| Formula | Symmetry | Theory | Result | experimental value |
|---|---|---|---|---|
| La3NTe3 | C2/m | r²SCAN+rVV10 | density 6.12 g/cm³; energy above competing phases 32 meV/atom; cohesive energy 5.45 eV/atom | - |
| antimony telluride | Pmma | r²SCAN+D4 | density 6.16 g/cm³; states at Fermi level 0.168 per eV per atom | Sb2Te3 (R-3m): density = 6.5 g/cm³ (300 K) |
| PdAuRe₂N₄ | Pmm2 | r2SCAN | density 13.32 g/cm³; energy above competing phases -4 meV/atom; cohesive energy 5.33 eV/atom; states at Fermi level 0.18 per eV per atom | - |
| Ni₃Pt₇B | Cmcm | r2SCAN | density 17.19 g/cm³; energy above competing phases 70 meV/atom; cohesive energy 5.55 eV/atom; states at Fermi level 0.72 per eV per atom | - |
| Zr₄SiC₂ | Cmcm | r2SCAN | density 6.11 g/cm³; energy above competing phases 58 meV/atom; cohesive energy 6.99 eV/atom; states at Fermi level 0.44 per eV per atom | - |
| LiCa₂Mg₂AlN₄ | C2/m | r2SCAN | density 2.98 g/cm³; energy above competing phases 31 meV/atom | - |
| ordered Ba₀.₅Sr₀.₅Sc₃TaOs₃Sb | P4mm | r2SCAN | density 9.59 g/cm³; energy above competing phases 11 meV/atom; cohesive energy 6.15 eV/atom; states at Fermi level 0.39 per eV per atom | - |
| MgIrZn | Imma | r2SCAN | density 9.96 g/cm³; energy above competing phases -7 meV/atom; cohesive energy 3.82 eV/atom; states at Fermi level 0.44 per eV per atom | - |
| Ba₂Sr₄Cd₃Mo₃O₁₈ | P-3 | r²SCAN+rVV10 | density 6.18 g/cm³; energy above competing phases 13 meV/atom; cohesive energy 5.40 eV/atom | - |
| Ca7Pt3 | P63mc | LDA | density 5.49 g/cm³; energy above competing phases 35 meV/atom; states at Fermi level 0.47 per eV per atom | - |
| KCaNi₄P₄ | P4/mmm | r2SCAN | density 4.45 g/cm³; energy above competing phases 46 meV/atom; cohesive energy 4.23 eV/atom; states at Fermi level 0.57 per eV per atom | - |
| KVTe₂ | C2/m | r²SCAN+rVV10 | density 4.94 g/cm³; energy above competing phases -4 meV/atom; cohesive energy 3.54 eV/atom; states at Fermi level 0.24 per eV per atom | - |
| BaCu2Te2 | Pnma | r2SCAN | density 6.67 g/cm³; energy above competing phases 28 meV/atom; cohesive energy 3.74 eV/atom | - |
| OsTe15O48 | R-3 | r2SCAN | density 6.46 g/cm³; energy above competing phases 19 meV/atom; cohesive energy 3.72 eV/atom | - |
| Sr₃Ag₂As₃ | C2/c | r2SCAN | density 5.42 g/cm³; energy above competing phases 50 meV/atom; cohesive energy 3.43 eV/atom; states at Fermi level 0.31 per eV per atom | - |
| Pt₂PbSn₃ | Pn-3m | r2SCAN | density 11.28 g/cm³; cohesive energy 4.36 eV/atom; states at Fermi level 0.315 per eV per atom | - |
| Li₆MgTe₄ | P4₂/nmc | r²SCAN+rVV10 | density 3.47 g/cm³; energy above competing phases 17 meV/atom; cohesive energy 3.09 eV/atom | - |
| MnTiN2 | P4/mmm | r2SCAN | density 5.76 g/cm³; energy above competing phases 18 meV/atom; cohesive energy 5.62 eV/atom; states at Fermi level 0.30 per eV per atom | - |
| Zr₇C₃S₆ | P-31m | r2SCAN | density 5.14 g/cm³; energy above competing phases -1 meV/atom; cohesive energy 6.63 eV/atom; states at Fermi level 0.22 per eV per atom | - |
| CaFeO4 | I41/amd | r²SCAN+U | density 3.27 g/cm³; energy above competing phases 224 meV/atom | - |
| promethium(III) iodide | P6₃/mmc | r²SCAN+D4 | density 4.23 g/cm³; energy above competing phases 81 meV/atom | - |
| BaPdPt₂ | C2/m | r2SCAN | density 12.21 g/cm³; energy above competing phases 45 meV/atom; cohesive energy 5.02 eV/atom; states at Fermi level 0.42 per eV per atom | - |
| Ba3Ca4H12BrCl | I4mm | r2SCAN | density 3.12 g/cm³; energy above competing phases 75 meV/atom; cohesive energy 3.05 eV/atom | - |
| La6Pd3ZnSn2 | Amm2 | r2SCAN | density 7.07 g/cm³; energy above competing phases 102 meV/atom; cohesive energy 4.39 eV/atom; states at Fermi level 0.79 per eV per atom | - |